At the hybrid DFT (HSE06) level, N(Ga) in GaN (charge +3, spin 1/2, about Cs symmetry, nucleus: Ga with 4 N at 1.94 to 1.96 Å, 4.73 Å from the atom with the most spin, mean of 2 alike) (remark: the isotropic part lacks core polarization) shows an isotropic ⁶⁹Ga hyperfine coupling a of 2.35 MHz and an axial ⁶⁹Ga hyperfine coupling b (A∥ = a + 2b) of 2.19 MHz.